Task: estimate the r2SCAN result for Sc3Mg2Al [P-3m1].
Answer: mean Bader atomic volume of scandium 15.6 Å³, mean Bader atomic volume of magnesium 13.4 Å³ and mean Bader atomic volume of aluminum 43.7 Å³

Q: What does r2SCAN give for monoclinic lithium periodate [#14]?
A: The mean Bader atomic volume of lithium is 3.2 Å³, the mean Bader atomic volume of iodine is 12.2 Å³ and the mean Bader atomic volume of oxygen is 17.6 Å³.

Task: estimate the r2SCAN result for orthorhombic Zn3CuHf2 [#25].
Answer: mean Bader atomic volume of hafnium 15.2 Å³, mean Bader atomic volume of copper 16.3 Å³ and mean Bader atomic volume of zinc 16.7 Å³

Task: estimate the r2SCAN result for tetragonal CaSr4Si3 [#140].
Answer: mean Bader atomic volume of strontium 23.4 Å³, mean Bader atomic volume of calcium 16.8 Å³ and mean Bader atomic volume of silicon 46.9 Å³

Task: estimate the r2SCAN result for monoclinic SnPuCuS3 [#11].
Answer: mean Bader atomic volume of copper 13.2 Å³, mean Bader atomic volume of plutonium 20.1 Å³, mean Bader atomic volume of tin 24.8 Å³ and mean Bader atomic volume of sulfur 26.7 Å³

Task: estimate the r2SCAN+U result for monoclinic Cu3Ga2Se6O18 [#14].
Answer: mean Bader atomic volume of copper 10.4 Å³, mean Bader atomic volume of gallium 7.1 Å³, mean Bader atomic volume of selenium 14.8 Å³ and mean Bader atomic volume of oxygen 13.7 Å³

Q: What does r2SCAN give for Ba2SrB18 [P4/mmm]?
A: The mean Bader atomic volume of barium is 21.8 Å³, the mean Bader atomic volume of strontium is 17.0 Å³ and the mean Bader atomic volume of boron is 9.4 Å³.

Task: estimate the r2SCAN result for tetragonal InPt2Sr5 [#140].
Answer: mean Bader atomic volume of strontium 23.5 Å³, mean Bader atomic volume of platinum 39.6 Å³ and mean Bader atomic volume of indium 67.6 Å³

Task: estimate the r2SCAN+rVV10 result for C14H22Cl4N4 [P-1].
Answer: mean Bader atomic volume of carbon 9.8 Å³, mean Bader atomic volume of hydrogen 4.9 Å³, mean Bader atomic volume of nitrogen 12.2 Å³ and mean Bader atomic volume of chlorine 36.1 Å³

Q: What does r2SCAN give for HfCoSi2 [Immm]?
A: The mean Bader atomic volume of hafnium is 13.0 Å³, the mean Bader atomic volume of cobalt is 12.2 Å³ and the mean Bader atomic volume of silicon is 14.8 Å³.

Task: estimate the r2SCAN result for orthorhombic CuCoLa2Ge4 [#38].
Answer: mean Bader atomic volume of lanthanum 21.9 Å³, mean Bader atomic volume of cobalt 14.4 Å³, mean Bader atomic volume of copper 14.8 Å³ and mean Bader atomic volume of germanium 21.2 Å³

Task: estimate the r2SCAN result for tetragonal Ru5V4Sc [#123].
Answer: mean Bader atomic volume of scandium 9.7 Å³, mean Bader atomic volume of vanadium 9.4 Å³ and mean Bader atomic volume of ruthenium 18.5 Å³

Task: estimate the r2SCAN result for tetragonal MgLa2P2 [#127].
Answer: mean Bader atomic volume of lanthanum 22.5 Å³, mean Bader atomic volume of magnesium 16.1 Å³ and mean Bader atomic volume of phosphorus 30.5 Å³

Task: estimate the r2SCAN result for Ba6Sr10Ca [P-31m].
Answer: mean Bader atomic volume of barium 54.6 Å³, mean Bader atomic volume of strontium 60.6 Å³ and mean Bader atomic volume of calcium 79.9 Å³

Task: estimate the r2SCAN result for NbIr2Zn [I4/mmm].
Answer: mean Bader atomic volume of niobium 11.7 Å³, mean Bader atomic volume of iridium 18.6 Å³ and mean Bader atomic volume of zinc 10.6 Å³

Task: estimate the r2SCAN result for Sc2AgGa3 [P3m1].
Answer: mean Bader atomic volume of scandium 12.0 Å³, mean Bader atomic volume of silver 22.9 Å³ and mean Bader atomic volume of gallium 21.1 Å³

Q: What does r2SCAN give for orthorhombic AuCu2Ca6 [#71]?
A: The mean Bader atomic volume of calcium is 18.8 Å³, the mean Bader atomic volume of copper is 37.0 Å³ and the mean Bader atomic volume of gold is 55.3 Å³.

Q: What does r2SCAN give for Ca3CuAl3Sn2 [P-62m]?
A: The mean Bader atomic volume of calcium is 14.2 Å³, the mean Bader atomic volume of copper is 24.4 Å³, the mean Bader atomic volume of aluminum is 19.8 Å³ and the mean Bader atomic volume of tin is 38.8 Å³.

Q: What does r2SCAN+rVV10 give for tetragonal lanthanum diselenide [#100]?
A: The mean Bader atomic volume of lanthanum is 20.9 Å³ and the mean Bader atomic volume of selenium is 28.4 Å³.

Q: What does r2SCAN give for monoclinic Sn4Ga2Ca3 [#12]?
A: The mean Bader atomic volume of calcium is 15.8 Å³, the mean Bader atomic volume of gallium is 22.7 Å³ and the mean Bader atomic volume of tin is 37.6 Å³.

Q: What does r2SCAN give for Nb4InB2As [P-6m2]?
A: The mean Bader atomic volume of niobium is 14.1 Å³, the mean Bader atomic volume of indium is 24.5 Å³, the mean Bader atomic volume of boron is 12.7 Å³ and the mean Bader atomic volume of arsenic is 19.7 Å³.

Task: estimate the r2SCAN result for orthorhombic Au4Mg4Sc3 [#71].
Answer: mean Bader atomic volume of scandium 12.4 Å³, mean Bader atomic volume of magnesium 7.5 Å³ and mean Bader atomic volume of gold 38.9 Å³

Task: estimate the r2SCAN+rVV10 result for EuICl [Pnma].
Answer: mean Bader atomic volume of europium 20.6 Å³, mean Bader atomic volume of iodine 41.1 Å³ and mean Bader atomic volume of chlorine 26.8 Å³

Q: What does r2SCAN give for Cr2OSe [P21/m]?
A: The mean Bader atomic volume of chromium is 11.9 Å³, the mean Bader atomic volume of oxygen is 12.0 Å³ and the mean Bader atomic volume of selenium is 25.5 Å³.

Q: What does r2SCAN give for monoclinic Ag7S5 [#12]?
A: The mean Bader atomic volume of silver is 18.6 Å³ and the mean Bader atomic volume of sulfur is 20.5 Å³.

Task: estimate the r2SCAN result for CaScPd [P4/nmm].
Answer: mean Bader atomic volume of calcium 17.2 Å³, mean Bader atomic volume of scandium 13.4 Å³ and mean Bader atomic volume of palladium 44.6 Å³

Q: What does r2SCAN give for cubic Sn6Rh7Y4 [#229]?
A: The mean Bader atomic volume of yttrium is 14.8 Å³, the mean Bader atomic volume of rhodium is 20.8 Å³ and the mean Bader atomic volume of tin is 21.4 Å³.

Task: estimate the r2SCAN+rVV10 result for monoclinic Ba3PS [#11].
Answer: mean Bader atomic volume of barium 35.9 Å³, mean Bader atomic volume of phosphorus 44.4 Å³ and mean Bader atomic volume of sulfur 38.3 Å³

Task: estimate the r2SCAN+rVV10 result for Tl2HgGeCl6 [P-1].
Answer: mean Bader atomic volume of thallium 32.4 Å³, mean Bader atomic volume of mercury 19.3 Å³, mean Bader atomic volume of germanium 15.2 Å³ and mean Bader atomic volume of chlorine 28.9 Å³

Task: estimate the r2SCAN result for tetragonal Bi2Ni2Ba [#139].
Answer: mean Bader atomic volume of barium 27.8 Å³, mean Bader atomic volume of nickel 17.1 Å³ and mean Bader atomic volume of bismuth 31.2 Å³

Task: estimate the r2SCAN+rVV10 result for triclinic C14H8Mn2MoN12 [#2].
Answer: mean Bader atomic volume of manganese 12.2 Å³, mean Bader atomic volume of molybdenum 10.4 Å³, mean Bader atomic volume of carbon 9.9 Å³, mean Bader atomic volume of nitrogen 18.8 Å³ and mean Bader atomic volume of hydrogen 5.5 Å³

Task: estimate the r2SCAN+rVV10 result for tetragonal Ca8Sb5Te [#82].
Answer: mean Bader atomic volume of calcium 15.3 Å³, mean Bader atomic volume of antimony 49.8 Å³ and mean Bader atomic volume of tellurium 47.7 Å³